DFT results

Calculations on Li8Cd3 (space group R-3m) with r2SCAN yield a magnetic moment per atom of 0.0 Bohr magnetons per atom.
With Boltzmann equation in the hybrid HSE06, we obtain for Tl2CdGeTe4 (space group I-42m) an average phonon linewidth-to-frequency ratio at room temperature from the Boltzmann transport equation with HSE06 of 18.03 %.
Calculations on Ba3ZnGa (space group Cmcm) with rev-vdW-DF2 yield a magnetic moment per atom of 0.0 Bohr magnetons per atom.
With PBEsol, we obtain for Al2Ge2O7 (space group C2/c) a ΔHf of -2.3 eV atom⁻¹.